double perovskite Ba2MgO6Te (ion: O, by: vacancy, directions: 1) was studied in a learned potential (on structures that it relaxed and DFT didn't), where its O vacancy migration barrier along the lowest-energy path (machine-learning potential) equals 2.01 eV.
Within a learned potential (on structures that it relaxed and DFT didn't), scheelite zirconium germanate (ion: O, by: vacancy, directions: 1) is found to have an O vacancy migration barrier along the lowest-energy path (machine-learning potential) of 1.38 eV.